{"compound": "Pd6S", "space_group": "P-31c", "method": "r2SCAN meta-GGA", "elastic shear modulus [GPa]": 32, "E [GPa]": 89}
{"compound": "SrTeO3", "space_group": "R-3", "method": "r2SCAN meta-GGA", "elastic shear modulus [GPa]": 14, "E [GPa]": 37}
{"compound": "dolomite CaMg(CO3)2", "method": "r2SCAN meta-GGA", "elastic shear modulus [GPa]": 48, "E [GPa]": 123, "measured": "shear modulus 45.7 GPa (dolomite, single crystal, 298 K, isotropic average), Young's modulus 116.6 GPa (dolomite)"}
{"compound": "Fe2SiSe4", "space_group": "Pnma", "method": "r2SCAN meta-GGA", "elastic shear modulus [GPa]": 28, "E [GPa]": 72}
{"compound": "Mn2Co3Al", "space_group": "P-3m1", "method": "r2SCAN meta-GGA", "elastic shear modulus [GPa]": 117, "E [GPa]": 294}
{"compound": "Ti2Pd3", "space_group": "Cmcm", "method": "r2SCAN meta-GGA", "elastic shear modulus [GPa]": 41, "E [GPa]": 114}
{"compound": "TlAlF4", "space_group": "C2/c", "method": "r2SCAN meta-GGA", "elastic shear modulus [GPa]": 30, "E [GPa]": 76}
{"compound": "Co4GaGe3", "space_group": "R3", "method": "r2SCAN meta-GGA", "elastic shear modulus [GPa]": 92, "E [GPa]": 234}
{"compound": "Ba2Sr6MnTi7O24", "space_group": "Cmm2", "method": "r2SCAN+U", "elastic shear modulus [GPa]": 113, "E [GPa]": 276}
{"compound": "Fe4CoGe", "space_group": "P4/mmm", "method": "r2SCAN meta-GGA", "elastic shear modulus [GPa]": 77, "E [GPa]": 200}
{"compound": "α-V2O5", "space_group": "Pmmn", "method": "r2SCAN+rVV10", "elastic shear modulus [GPa]": 40, "E [GPa]": 102}
{"compound": "Fe2Ni7", "space_group": "P-31m", "method": "r2SCAN meta-GGA", "elastic shear modulus [GPa]": 90, "E [GPa]": 236}
{"compound": "Sc2OSe2", "space_group": "Pnma", "method": "r2SCAN meta-GGA", "elastic shear modulus [GPa]": 35, "E [GPa]": 93}
{"compound": "Mg6VO8", "space_group": "I4/mmm", "method": "r2SCAN+U", "elastic shear modulus [GPa]": 107, "E [GPa]": 259}
{"compound": "Sc3HfN4", "space_group": "Cmmm", "method": "r2SCAN meta-GGA", "elastic shear modulus [GPa]": 181, "E [GPa]": 430}
{"compound": "HoNi3Be2", "space_group": "P6/mmm", "method": "r2SCAN meta-GGA", "elastic shear modulus [GPa]": 85, "E [GPa]": 215}